Simulation summary

Crystal, Space group, System, Method, Remark, Result
fivefold-coordinated site on the α-AlF₃ (01-12) surface, -, "reaction Al(C2H5)2* + F* → Al vacancy + AlF(C2H5)2(g) at a top Al atom (originally bonded to 5 F), 1.92 nm² cell", RPBE//r2SCAN+rVV10, not checked against measurements, desorption energy (E_des) of the etch product 0.99 eV
non-crystalline InGaZnO₄ formed by cooling at 270 kelvin per picosecond, -, "In atom (bonded to 5 O and 1 H; to 5 O without the defect; 1.84 Å from the defect) at interstitial H (charge -1; as H on metal; nearest metals Zn at 1.7 Å, In at 1.8 Å, Ga at 3.0 Å, Zn at 3.0 Å and Ga at 3.5 Å)", DFT (r2SCAN), "not checked against measurements; a learned potential made the glass; usually not the lowest form at this charge; without the cell's charged background, about 0.2 eV higher per unit of positive charge; with the core hole its sign may differ", initial-state ΔBE(In 1s) vs. the In mean in the defect-free film 0.07 eV; initial-state chemical shift of the In 1s XPS binding energy from the same atom's defect-free value -0.23 eV
"HCl-covered Ge(100), 4.7 molecules/nm² adsorbed on the clean p(2×2) buckled-dimer reconstruction", -, "removal of one surface atom as GeCl4(g), 1.28 nm² cell", RPBE//r2SCAN+rVV10, "not checked against measurements; a rebuilt layer, which a real surface needn't reach; an upper bound", "energy required for removal at the least strongly held site found, any ligands being taken from the surface 1.84 eV"
gas-phase reaction GaH3(AsH3) → GaH3 + AsH3, -, -, PBE0-D3(BJ), this method missed its lab check, BDE_298 43.3 kJ/mol; ΔS of reaction at T = 298 K and p = 1 bar 119 J/(mol K)
the gas-phase dissociation SnMe(NMe2) → SnMe + NMe2, -, -, PBE0-D3(BJ)//ωB97X-D3(BJ), not checked against measurements, dissociation energy at 0 K 2.61 eV
clean (0001) facet of Co, -, "reaction Ru(EtCp)2 → Ru(EtCp)* + EtCp* (Ru(EtCp)2 = bis(ethylcyclopentadienyl)ruthenium) at a full inhibitor layer of acetic acid (bound by AcOH → C2H3O2* + ½ H2; 6.8 per nm²), 1.47 nm² cell, gas at 10 Pa", transition-state theory on rev-vdW-DF2//r2SCAN+rVV10, "not checked against measurements; a structure isn't fully relaxed; a surface atom is drawn up, over an unknown barrier; from a constrained structure, not a true saddle; the final products' energy is unknown; with estimated vibrations", "log10 of the net rate per site in s⁻¹ at 150 °C, for this reaction in the absence of competing ones -60.0; log10 of the net rate per site in s⁻¹ at 250 °C, for this reaction in the absence of competing ones -48.8; log10 of the net rate per site in s⁻¹ at 350 °C, for this reaction in the absence of competing ones -41.1"
Ru, P63/mmc, "Al on Ru's site at the basal ⟨a⟩ edge dislocation, Burgers vector 1/3⟨11-20⟩, line along ⟨1-100⟩, glide plane (0001), one defect per 9.3 Å of line", DFT-PBEsol, -, Al nearest-neighbour distance at the dislocation core 2.51 Å; Loewdin partial charge of the aluminum atom at the dislocation core -0.52 e; core-centre distance of the minimum-energy site 2.2 Å; excess Voronoi volume of its most stable site in the clean dislocation core 11.2 %
α-MoTe₂, -, "Zn in an interstitial position (Znᵢ), with the pure elements as reservoirs", hybrid DFT (HSE06), a lower state may be missing; not checked against measurements, defect formation energy with EF halfway between the VBM and CBM 1.48 eV; q minimizing the formation energy E_f(q) at EF = Eg/2 above the VBM 1 e; formation energy in the +2 charge state with the Fermi level at the valence band maximum 0.42 eV; formation energy in the +1 charge state with the Fermi level at the valence band maximum 0.87 eV; formation energy in the 0 charge state with the Fermi level at the valence band maximum 1.58 eV
aqueous cleavage of the Si-H bond of Si(SiH3)3-H (a cluster model of silicon) by OH⁻ with N(CH3)4⁺, -, "3 further explicit waters, etchant at 1 mol/L, its parts already together, associative path", LC-ωPBE-D3(BJ)/SMD//B3LYP-D4, this method missed its lab check, "Gibbs energy change ΔG for forming the prereaction complex from the separated reactants at 25 °C 24.0 kJ/mol; ΔG of TS1 for Si-O bond formation at 25 °C with respect to the separate reactants 55.2 kJ/mol; ΔG of the first intermediate (adduct) vs. separated reactants at 25 °C 39.7 kJ/mol; relative free energy of the bond-cleaved second intermediate bearing a new group on its center (25 °C, sum of isolated reactants set to zero) 78.1 kJ/mol; free energy of the third transition state (2 hydrogen transfers) relative to the isolated reactants at 25 °C 80.4 kJ/mol; ΔG(separated reactants → product complex) at 25 °C -53.0 kJ/mol"
reaction Zn(C2H5)(dmap)* → Zn(dmap)* + C2H5* on Ni(111), -, dmap: 1-dimethylamino-2-propoxide, RPBE//rev-vdW-DF2, this method puts whole depositions too far uphill, "reaction energy E_rxn, non-interacting separate adsorbates 0.01 eV"
gaseous MoCl5(NMe3)⁺, -, "triplet, in loosely held pieces, cation of: pentachloro(trimethylamine)molybdenum", ωB97X-D3(BJ), -, shortest Mo–Cl distance 2.144 Å; internuclear separation R(Mo–N) 4.105 Å
hydrogenated a-SiC containing 42 atom % H (Si₄₀C₄₄H₆₀ supercell), -, "one CO2 molecule, at one cell's lowest site, centred 1.94 Å from the nearest atom of the undisturbed glass, closest contact C to H 2.09 Å", PBE0-D3(BJ) on r2SCAN+rVV10 geometries, "not checked against measurements; the glass is a bond-switching model; for the intact gas, which may also react with the glass", "dissolution energy (referenced to the free gas, negative if favorable) 0.48 eV"
AlMe3 adsorbed on bare Cu(110), -, "coverage 0.93 per nm², intact", rev-vdW-DF2, -, closest bonding distance of adsorbate Al to surface Cu 2.48 Å
a-InGaZnO (In:Ga:Zn = 1:1:4), -, "H atom (neighbours Zn at 1.65 Å (which has 3 O), Zn at 1.76 Å (3 O); nearest O at 2.75 and 2.88 Å) at an O vacancy holding two H (charge 0; as two H on metals; the missing O was bonded to 4 Zn; nearest metals Zn at 1.9 Å, Zn at 2.0 Å, Zn at 2.1 Å, Zn at 2.1 Å and Zn at 3.7 Å)", HSE06 on r2SCAN geometries, "such values missed their lab check, which had only other elements; a learned potential made the glass; includes a lasting rearrangement of the glass", ²H C_Q 0.073 MHz; η (EFG) 0.18
reaction Ni(dmap)* + H* → Ni* + Hdmap* on Al/Ni-terminated NiAl(110), -, "Hdmap: 1-dimethylamino-2-propanol, dmap: 1-dimethylamino-2-propoxide", harmonic transition-state theory on rev-vdW-DF2, this method missed its lab check on barriers, "log10 of the forward rate coefficient in s⁻¹ per surface site at 200 °C, for unit coverages of the reactants -4.3; log10 of the forward rate coefficient in s⁻¹ per surface site at 300 °C, for unit coverages of the reactants -1.3; log10 of the forward rate coefficient in s⁻¹ per surface site at 400 °C, for unit coverages of the reactants 0.9; lg(k_rev/s⁻¹) at 300 °C, site-normalised, unit coverages 9.6"
gaseous IrCp(chd), -, "name: (1,3-cyclohexadiene)(cyclopentadienyl)iridium", ωB97M-V without VV10//ωB97X-D3(BJ), not checked against measurements, mean static electronic polarizability ⟨α⟩ 22.4 Å³
SiH₂I₂_ads → SiHI₂_ads + H_ads step on the Ru/Si-terminated surface of CsCl-type RuSi(110), -, -, rev-vdW-DF2, not checked against measurements, "reaction energy E_rxn, non-interacting separate adsorbates -0.50 eV"
isolated neutral Nb–In atom pair, -, "lowest electronic state found, spin-unrestricted", scalar-relativistic LDA, unlike r2SCAN's, net number of unpaired electrons at 0.4 Å 2; net number of unpaired electrons at 0.45 Å 2; net number of unpaired electrons at 1.6 Å 2; net number of unpaired electrons at 2 Å 2
a-SiO₂ with 4.1 F atoms/nm², -, "etch step (*O)2SiF2 + CF2(g) → (*O)SiF2-CF2-*O (CF2 inserting into the Si-O back bond), at a site with one Si that starts bonded to F at 1.56, F at 1.58, O at 1.60 and O at 1.61 Å, whose 1.61 Å bond breaks, 1.45 nm² cell", r2SCAN+rVV10, "one patch of a glass that a learned potential made; one site of one small amorphous model; the surface is metastable, as it has a lower form; charges from the smooth valence density", summed Bader partial charge of the atoms supplied by the gas (transition state) -0.19 e; sum of the Bader charges of the atoms from the gas phase (products adsorbed) -0.12 e
wurtzite-type AlN containing Hf at 18.8% of cation sites and charge-balancing cation vacancies at 6.25% of cation sites, -, "stress-free, one quasi-random Al36Hf9N48 cell, single domain", DFT (LDA), not checked against measurements, "piezoelectric modulus e33 3.01 C/m²; piezoelectric modulus e31 -0.50 C/m²; piezoelectric modulus e15 -0.33 C/m²; effective thin-film piezoelectric coefficient e31,f -2.12 C/m²"
aqueous oxidation of the Si-Si bond of Si(OSiH3)2(SiH3)-SiH3 (a cluster model of silicon under its native oxide) by H2O2, -, "3 further explicit waters, etchant at 1 mol/L, multistep oxidation", ωB97M-V/C-PCM//B3LYP-D4, "this method missed its lab check; in ωB97M-V/SMD it lies below a neighboring minimum, so is no barrier from that side", "ΔG‡(TS1) vs. separated reactants (Si–O formation + H transfer, 25 °C) 72.6 kJ/mol"
reaction MoCl4* + SiH3* → MoCl3* + SiH3Cl* on Si-terminated hexagonal MoSi2(10-11), -, -, rev-vdW-DF2, a much lower path may exist; further bonds break past the saddle, "d(Mo–Cl) at the transition state for the bond being cleaved 2.45 Å; Cl-Si bond length in the transition state (forming bond) 2.41 Å; transition-state imaginary-mode wavenumber with immobile slab atoms, sign dropped 40 cm^-1; net Bader charge on the adsorbate in the activated complex -1.05 e; zero-point vibrational energy correction to the forward reaction barrier -0.02 eV"
amorphous In-Ga-Zn oxide (In:Ga:Zn = 10:1:1), -, "O atom (bonded to 2 In and 1 Zn; 3.36 Å from the defect) at an O vacancy holding one H (charge -1; as H on metal; the missing O was bonded to 3 In; nearest metals In at 2.1 Å, In at 2.1 Å, In at 3.1 Å, In at 3.6 Å and Ga at 3.7 Å)", DFT (r2SCAN), "such values missed their lab check; a learned potential made the glass; it may ionize in a larger cell; metals trap two of the electrons, and in HSE06 such forms are almost never as stable as charge +1; includes a lasting rearrangement of the glass", ¹⁷O quadrupole coupling C_Q (eQV_zz/h) 4.67 MHz; η (EFG) 0.75
"antipolar Pbca phase of ZrO₂ with 6.25% of the cations replaced by Gd, another 6.25% by Ga and 3.12% of the O atoms removed for charge compensation", -, "stress-free, one quasi-random Zr28Gd2Ga2O62 cell", DFT (r2SCAN), not checked against measurements, E − E_Pca2_1 5.7 meV per formula unit